First-principles data

At the scalar-relativistic CCSD(T) level, an isolated pair of neutral F and Mn atoms (lowest electronic state found, relative to the separate atoms) (remark: not checked against measurements) shows an interaction energy ΔE_int at 1.5 Å of -2.335 eV.